{"compound": "interstitial O near the a-HfO₂/a-InGa₃Zn₂O₈ interface", "system": "0.2 Å into the amorphous InGa₃Zn₂O₈ layer from interface #1, charge-0 geometry bonded to 1 Hf + 1 O + 1 Zn, charge--2 geometry bonded to 1 Hf + 1 In + 1 Zn", "method": "r2SCAN", "remark": "one site in one model; a metastable level in HSE06; the glass itself may hold the carrier; not converged with the cell's size; the same calculation in HSE06 missed its lab check", "(0/-1) charge transition level above the a-InGa₃Zn₂O₈ VBM [eV]": 1.11}
{"compound": "V_O + N near the interface of a-Al₂O₃ on a-InGa₃Zn₂O₈", "system": "0.4 angstroms inside the Al₂O₃ (amorphous) from interface 2", "method": "r2SCAN", "remark": "one site in one model; the defect moves or rebonds away from this site; includes a wider rearrangement of the stack; an unsure charge correction; the same calculation in HSE06 missed its lab check", "(+5/+4) charge transition level above the a-InGa₃Zn₂O₈ VBM [eV]": 0.73}